First-principles data

1. ordered Ge0.5Si0.5O2 (P2_1/c, #14), +0.75% axial strain in the [001] direction: GGA-PBEsol maximum first-shell bond length around silicon 1.846 Å, mean transverse strain ε_trans -0.212 %